r2SCAN gives TlTi5O4Te2 in P4/mmm a Wulff-averaged surface energy of 0.38 J m-2, a Wulff area ratio A_{hkl}/A_total for the dominant form of 67 %, an equilibrium morphology flatness of 4.42, an equilibrium crystal shape (ECS) elongation of 1 and an energy of formation of a 5 nm nanocrystal of -1.987 eV/atom.
PBEsol gives Co4Ni15OsPt20 intermetallic in No. 87 a bulk modulus K of 257 GPa.
r2SCAN predicts that spinel MgRh2O4 in Fd-3m (no spin) has a D_calc of 6.26 g/cm3 and a cohesive energy of 4.92 eV/atom.
r²SCAN+D4 gives a rhombohedral diarsenic tritelluride(0001) slab an ionization potential of 5.0 eV.
r²SCAN+U, scaled to measurement predicts that Ca2Ge3O8 in C2/m has a Mn²⁺ luminescence energy from r2SCAN+U of 2.07 eV.
r²SCAN+rVV10 predicts that vanadyl arsenate (VO(AsO4)) in No. 9 has a bulk modulus K of 61 GPa.
RPBE predicts that the (101) face of AcPdIn intermetallic in No. 62 has a C adsorption energy (RPBE) of 2.99 eV, a RPBE-calculated adsorption energy E_ads for CH3 of 0.49 eV and a relative adsorption energy E_ad(C) − E_ad(CH3) at the RPBE level of 2.50 eV.
r2SCAN predicts that the (301) face of elemental sodium (Na) in No. 136 has a surface energy γ of 0.2 J m-2. In the lab, Na (bcc, Im-3m) shows a mean surface energy of 0.273 J/m² (polycrystal, ultrasonic measurement).
r2SCAN predicts that CuBeP in P4/nmm has a ΔH_f of -0.2 eV/atom.
r2SCAN gives manganese nitride (Mn3N4) in No. 62 a ΔH_f of -0.3 eV/atom.
r2SCAN gives a Mg7HgCd16Zn8O32(010) slab in No. 12 a surface energy γ of 1.1 J m-2.
r2SCAN gives Fe3Ni2Al5 in R-3m a volume per atom of 12 A^3/atom.
r2SCAN predicts that palladium tantalum oxide (PdTa2O7) in No. 15 has a volume per atom of 11 A^3/atom.
r2SCAN predicts that a sulvanite Cu3VS4(211) slab in No. 215 (remark: may be polar) has a surface energy γ of 0.7 J m-2.
r²SCAN+rVV10 predicts that copper magnesium zinc telluride (CuMgZnTe3) in No. 2 has a net magnetization of 0.0 μ_B/atom.
r²SCAN+U predicts that the (001) face of nickel manganese oxide (NiMn4O5) in No. 87 has a surface energy γ of 0.8 J m-2.
r2SCAN gives silver niobium oxide (AgNb2O6) in No. 23 a ΔH_f of -2.2 eV/atom.
r2SCAN gives potassium fluoride (KF) in No. 194 an ε_elec from r2SCAN of 1.95. Experimentally, KF (Fm-3m) has an electronic permittivity of 1.85.
r2SCAN gives Mn9Cu2Al5 intermetallic in No. 99 a net magnetization of 0.0 μ_B/atom.
r2SCAN gives Ti4Sn2C3 in R-3m a D_calc of 6.16 g/cm3, a cohesive energy of 6.11 eV/atom and a DOS at E_F of 0.19 per eV per atom.
r2SCAN gives Zn3BN3 in No. 176 a D_calc of 4.86 g/cm3 and a cohesive energy of 3.94 eV/atom.
r2SCAN predicts that α-ZnC2O4·2H2O has a bulk modulus K of 30 GPa.
r²SCAN+U predicts that yttrium copper oxide (Y4Cu2O9) in No. 114 has a bulk modulus K of 144 GPa.
r2SCAN predicts that a neutral O vacancy in Ca3WO6 in P21/c (O-rich) has an E_f of 6.4 eV.